Simulation summary

r2SCAN+U run on Ni₂P₂O₇ in P-31m, no. 162 finished: calculated direct gap Eg^dir = 4.22 eV
DFT-r2SCAN run on LaCd2 in P6/mmm finished: average volume per atom = 26.8 Å³ per atom